r2SCAN run on orthorhombic Na₃TaSe₃Te [Cmc2₁, No. 36] finished: average volume per atom = 27.8 Å^3/atom
PBEsol run on tetragonal Hg₂BeTe₃ [I4/mmm, No. 139] finished: average volume per atom = 24.6 Å^3/atom
M05-2X run on monoclinic C₁₈H₁₀I₂O₂S₂ [P2₁/c, No. 14] finished: calculated min. direct gap = 4.305 eV
SCAN+rVV10 run on orthorhombic AgScInAl [Pmmm, No. 47], uniaxially strained by -0.75% along [010] finished: density of states within about 0.2 eV of the Fermi energy = 0.475 states/eV per atom, mean carrier speed at the Fermi energy = 6.715 10⁵ m/s, strain energy E_s = 0.503 meV/atom, σ (uniaxial, tension positive) = -0.839 GPa
r2SCAN run on Ba2TlNbO6 [R-3], +0.8% uniaxial strain along [0001] (remark: doubtful) finished: hole conductivity effective mass (directional harmonic mean) = 0.733 m_0
PET-OMat-S (machine-learned potential) run on tetragonal Zn₂SSe [I4₁/amd, No. 141] finished: average volume per atom = 18.0 Å^3/atom
PBEsol run on orthorhombic GaInPAs [Pmm2, No. 25], 0.5 GPa finished: average volume per atom = 23.8 Å^3/atom
MACE-MPA-0 (machine-learned potential) run on AgCu2MnSe4 [P1] finished: modulus of rigidity (Hill average) = 12.06 GPa, Hill Young's modulus E_H = 33.67 GPa, maximum phonon frequency at Γ (simulation cell) = 249.0 cm-1, relative energy vs. I4̄2m ordering = 6.713 meV/atom, ν_VRH = 0.396, polycrystalline longitudinal sound velocity = 3.581 km/s
HSE06 run on tetragonal K₂GeBr₆ [I4/m, No. 87] finished: formation energy = -1.21 eV/atom
r2SCAN run on Nb2Co3Cu [R-3m] finished: compression modulus = 237 GPa
r2SCAN run on Pt2Zn4GaSi [P-6m2] finished: calculated density = 10.14 g/cm^3, mean nearest-neighbour (NN) spacing = 2.529 Å, lattice parameter along the a axis = 4.199 Å, cell parameter along the c axis = 8.036 Å, ⟨d⟩ from the Ga site to its 3 NNs = 2.424 Å
PBEsol+DMFT run on L10 CoNi, Cmmm starting structure finished: long-time d-shell moment in the paramagnet (maximum over sites) = 1.022 μ_B, largest equal-time local magnetic moment of any d shell = 1.670 μ_B, m*/m_band = 2.442
r2SCAN run on trigonal Pb₃HfTiMnO₉ [P3m1, No. 156] finished: calculated density = 9.304 g/cm^3, mean nearest-neighbour (NN) spacing = 2.069 Å, lattice parameter along the a axis = 5.591 Å, cell parameter along the c axis = 6.901 Å, ⟨d⟩ from the Pb site to its 12 NNs = 2.806 Å
LDA run on monoclinic SnH₇N₃O₃ [P2₁/c, No. 14] finished: hole conductivity effective mass (directional harmonic mean) = 2.786 m_0
optB88-vdW run on rhombohedral LuAsO₃ [R3m, No. 160] (remark: doubtful) finished: hole conductivity effective mass (directional harmonic mean) = 2.667 m_0
HSE06 run on tetragonal TaCu₂Al₅ [I4/mmm, No. 139] finished: density of states within about 0.2 eV of the Fermi energy = 0.306 states/eV per atom
rev-vdW-DF2 run on rhombohedral HfZr₂S₃Se₃ [R3, No. 146] finished: median optical transition energy = 2.564 eV
PET-MAD-S 1.6 (machine-learned potential) run on trigonal In₄Ga₂P₅As [P3m1, No. 156] finished: average volume per atom = 24.3 Å^3/atom
v2-sregTM run on hexagonal Ti₂InN [P6₃/mmc, No. 194] finished: density of states within about 0.2 eV of the Fermi energy = 0.553 states/eV per atom
PET-OMat-S (machine-learned potential) run on Ti3Co5Al4 [Pmm2] finished: lowest zone-centre optic mode frequency (negative when imaginary) = -33.86 cm-1
PBEsol run on trigonal NbTaSi₃C₅ [P3m1, No. 156] finished: calculated bandgap energy = 0.00 eV
r2SCAN run on orthorhombic MnAu₅ [Pmmn, No. 59] finished: net spin moment = 0.75 μB per atom
v2-sregTM run on AgMnS2 [P63/mmc], on the lattice of AgNiS2 (remark: doubtful) finished: density of states within about 0.2 eV of the Fermi energy = 0.385 states/eV per atom
r2SCAN run on tetragonal LaZnAlGaSn [P4mm, No. 99] finished: average volume per atom = 22.1 Å^3/atom